Calculated properties

[HSE06] RaBa3Al8O16 (space group P-31m): calculated E_gap = 5.94 eV